Computed values

With HISS, we obtain for Li$_{3}$NpO$_{4}$ (space group Fmmm) a net magnetization of 0.2 μB/atom. With BLYP, we obtain for FePt$_{2}$Zn (space group P4/mmm) (ε$_{biax}$ = +2.4% in the (001) plane, all other strains zero) a net magnetization of 0.9 μB/atom.